First-principles data

formula, symmetry, functional, remark, result
CdIn₂O₄, #111, MACE-MPA-0 (machine-learned potential), -, shear modulus (VRH average) 20.39 GPa; VRH-averaged elastic modulus E 54.79 GPa; C11 71.11 GPa; C12 58.26 GPa; C13 48.16 GPa; C33 75.18 GPa
NbFeSb, #186, DFT (r2SCAN), doubtful: it includes the strain energy of another functional's geometry, formation energy from the elements -0.02 eV atom⁻¹
TiCo₄Pt, #216, vdW-DF-C09, doubtful: it includes the strain energy of another functional's geometry, formation energy from the elements -0.29 eV atom⁻¹
TaRh, #11, DFT-PBEsol, -, formation energy from the elements -0.47 eV atom⁻¹